RPBE//r²SCAN+rVV10 predicts that the reaction Hf* + CH3OH(g) → Hf(OCH3)* + H* (on O) at a top Hf atom (originally bonded to 5 O) on amorphous HfO$_2$ at zero adsorbate coverage (1.19 nm² surface cell) (remark: not checked against measurements; one patch of a glass that a learned potential made) has a reaction energy ΔE for taking up the ligand of -1.45 eV. r²SCAN+rVV10 gives the reaction RuO4 → RuO3* + O* at a full inhibitor layer of butyl(dimethylamino)dimethylsilane (bound by SiMe2(nBu)(NMe2) → SiC8H20N* + ½ H2; 1.9 per nm²) on clean (0001) surface of ruthenium (1.57 nm² supercell) (remark: not checked against measurements; an unconfirmed saddle; the inhibitors move aside, over an unknown barrier) a transition-state energy relative to the separated reactants of -4.74 eV and an inhibitor-induced shift in transition-state energy (inhibited minus uninhibited surface, each at its best site) of 0.52 eV. r²SCAN predicts that an O atom (bonded to 1 In, 2 Ga and 1 Zn; 3.00 Å from the defect) at an O vacancy (charge 0; the missing O was bonded to 3 In and 1 Zn; nearest metals In at 1.8 Å, In at 2.0 Å, Zn at 2.1 Å, In at 2.6 Å and Ga at 3.3 Å) in non-crystalline In–Ga–Zn oxide with [In]:[Ga]:[Zn] = 2:1:1 (remark: such values missed their lab check; a learned potential made the glass) has a ¹⁷O QCC (C_Q) of 1.89 MHz and an asymmetry parameter η of the electric field gradient tensor of 0.81. r²SCAN predicts that an O atom (bonded to 2 In and 1 Ga at 1.79 to 2.17 Å) in InGaZnO$_4$ (amorphous) (defect-free, melt-quenched sample 4) (remark: such values missed their lab check; a learned potential made the glass) has a ¹⁷O QCC (C_Q) of 3.72 MHz and an asymmetry parameter η of the electric field gradient tensor of 0.61. PBE0-D3(BJ) predicts that the gas-phase reaction [YBr3]2 → 2 YBr3 (remark: not checked against measurements) has a reaction enthalpy for dissociation at 298 K of 200.4 kJ/mol and a ΔS$_{rxn}$ at 298 K and 1 bar of 177 J/(mol K). r²SCAN+rVV10 predicts that SnCl$_4$ on the Si(100)-(2×1):Cl surface, one Cl on every dimer atom (molecular adsorption, coverage 0.85 nm⁻²) has a closest-contact distance between adsorbate Sn and surface Cl atoms not bonded to each other of 3.77 angstrom and a maximum adsorption-induced Sn–Cl bond length change of 0.005 angstrom. harmonic transition-state theory on RPBE//rev-vdW-DF2 gives the surface reaction MoO$_2$Cl$_2$_ads → MoOCl$_2$_ads + O_ads on Mo(110) with 10.7 × 10¹⁴ cm⁻² of preadsorbed Si (surface cell area 1.12 nm²) (remark: the barrier may be too high, as the path starts above the reactants' lowest state; the saddle has no imaginary mode on a rigid slab; the surface itself rearranges; may be too fast, as any rise to the separated fragments isn't counted) a log10 of the reaction probability per gas-surface collision at 300 °C of -2.9. ωB97X-D3(BJ) predicts that gaseous S(O)H2 (name: dihydridooxosulfur) has a S partial atomic charge (Hirshfeld) of 0.27 e, an O partial atomic charge (Hirshfeld) of -0.38 e and a Hirshfeld (stockholder) charge of each H atom of 0.06 e. HSE06-D3(BJ)//r²SCAN+rVV10 gives the reaction ZrI3* + F* + SiI4(g) → ZrI4* + SiFI3(g) at a top Zr atom (originally bonded to 6 F) on (100) crystal plane of beta-phase ZrF$_4$, as a surface (1.54 nm² surface cell) (remark: not checked against measurements) a reaction energy ΔE for taking up the ligand of 0.35 eV. r²SCAN+rVV10 predicts that cubic zinc-blende GaN with 41.7% of the cations substituted by Sc (zero external stress, random alloy modelled by one Ga$_{28}$Sc$_{20}$N$_{48}$ SQS) has an average Bader charge of Ga of 1.61 e, an average Bader charge of Sc of 1.88 e and an average Bader charge of N of -1.72 e. r²SCAN+rVV10 predicts that a surface Si atom (bonded to 4 N; 0.6 Å below the surface's top heavy atom; one of 3 alike) of bare β-Si$_3$N$_4$ (10$\bar{1}$0) surface has a smallest bonded Si–N distance of 1.67 angstrom and a max. Si-N bond distance of 2.11 angstrom. ωB97X-D3(BJ) gives gaseous ZnCl2(PMe3) (name: dichloro(trimethylphosphine)zinc) a zero-point energy of 3.200 eV. LAK on r²SCAN geometries gives an O atom (bonded to 3 Zn; to 4 Zn without the defect; 2.60 Å from the defect) at interstitial H (charge +1; as a hydroxyl; nearest metals Zn at 2.3 Å, Zn at 2.4 Å, Zn at 2.4 Å, Zn at 2.5 Å and Zn at 2.9 Å) in amorphous In-Zn oxide (In:Zn = 1:5) (remark: such values missed their lab check; a learned potential made the glass; includes a lasting rearrangement of the glass) a ¹⁷O QCC (C_Q) of -2.43 MHz. PBEsol (partly with r²SCAN force constants) + T-matrix and Boltzmann transport predicts that the nitrogen interstitial ($\mathrm{N_{i}}$) in cubic C (Fd$\bar{3}$m) (charge state +1, free-carrier scattering neglected, defect concentration 1 × 10²⁰ cm⁻³, T = 300 K, RTA) (remark: the same calculation in r2SCAN missed its lab check on dopants that give free carriers; from a small supercell, whose images affect the defect strongly; the force constants are rough) has an upper cutoff frequency for 50% of the cumulative phonon thermal conductivity of 5.2 THz and a phonon mean free path ℓ at which the normalised accumulated κ is 50% of 1800 nm. rev-vdW-DF2 gives an ordered monolayer of the phosphonic acid C8H19O3P (R-PO(OH)2 → RPO3H* + ½ H2, R = octyl) on pristine (100) facet of Cu (areal density 3.94 nm⁻², 1-molecule supercell) (remark: not checked against measurements) a SAM formation energy per molecule vs the unfunctionalized surface and gas-phase precursor (negative if exothermic) of -2.18 eV, an energy change per unit area on reaction of the gas with the uncoated surface (negative if energy is released) of -8.6 eV/nm² and a substrate work function before coating of 4.86 eV. optB88-vdW//rev-vdW-DF2 predicts that the dissociation of adsorbed CH$_3$O into adsorbed HCHO and H on the Al/Co-terminated CoAl(110) surface (remark: the same calculation in rev-vdW-DF2 missed its lab check) has an activation energy from the adsorbed reactant of 0.89 eV.